{"compound": "orthorhombic Li2Si2O5", "space_group": "Ccc2, no. 37", "method": "diffusion Monte Carlo on cohesion (with LDA's fixed nodes)", "cohesive energy by diffusion Monte Carlo [eV per atom]": 5.83}
{"compound": "hexagonal Ga2CuAgO4", "space_group": "P-6m2, no. 187", "method": "HSE06", "calculated least direct gap [eV]": 3.01}
{"compound": "triclinic MoPbF6", "space_group": "P-1, no. 2", "method": "the RPA on formation and cohesion (on r2SCAN's orbitals)", "cohesive energy by the RPA [eV per atom]": 4.15, "formation energy by the RPA [eV per atom]": -2.44}
{"compound": "monoclinic Zr2HfC2 (11-1) surface", "space_group": "C2/c, no. 15", "method": "r2SCAN", "work function [eV]": 3.37}
{"compound": "Cs2NaAl3F12", "space_group": "R-3m", "method": "diffusion Monte Carlo on cohesion (with LDA's fixed nodes)", "cohesive energy by diffusion Monte Carlo [eV per atom]": 5.04}
{"compound": "hexagonal Sn2GaFe3", "space_group": "P6/mmm, no. 191", "method": "PBEsol+DMFT at 600 K with a fixed double counting", "magnetic ions' share of the states at the poorer edge of the gap by DMFT, taken as 0 if there is no gap or a wide band sets it [%]": 0.00}
{"compound": "tetragonal WFe2O6", "space_group": "P42/mnm, no. 136", "method": "r2SCAN+U", "bulk modulus [GPa]": 213}
{"compound": "triclinic Ni7P6O24", "space_group": "P-1, no. 2", "method": "r2SCAN+U+rVV10", "remark": "the magnetic order is undecided", "largest atomic moment [μB]": 1.69, "magnetisation [T]": 0.30, "size of the spin polarisation at Fermi level [%]": 100, "lead of parallel spins over the best other order [meV per magnetic atom]": 2}
{"compound": "rhombohedral Hf4CN3", "space_group": "R-3m, no. 166", "method": "a learned potential, Reuss's bound at 300 K, on a structure that the potential relaxed and DFT didn't", "Reuss bulk modulus at 300 K by a learned potential [GPa]": 267.1}
{"compound": "triclinic PaMn3O6", "space_group": "P1, no. 1", "method": "HSE06", "calculated band gap [eV]": 2.40}
{"compound": "monoclinic Hg2Ge2As3P (101) surface", "space_group": "C2, no. 5", "method": "r2SCAN", "surface energy [J/m2]": 0.52}
{"compound": "HAsO3", "space_group": "P-1", "method": "r2SCAN+rVV10", "shear modulus [GPa]": 23, "Young's modulus [GPa]": 57}